- α-quartz SiO<sub>2</sub>(0001) with a bare, siloxane-reconstructed surface, etch step (*O)3SiF + HF(g) + NH3(g) → (*O)2SiF2 + *OH + NH3(g) (HF breaking the Si-O back bond, with NH3 as the proton's relay; once the site has reacted with 1 HF), A<sub>cell</sub> = 1.44 nm²: HSE06-D3(BJ)//r2SCAN+rVV10 with a CCSD(T) cluster correction (remark: r2SCAN+rVV10 missed its lab check on barriers) activation barrier (from the adsorbed state) 0.37 eV, transition-state energy (relative to the separated reactants) -0.47 eV, reverse barrier (from the adsorbed products) 0.18 eV, overall barrier (largest rise from any state to a later one, desorption included) 0.68 eV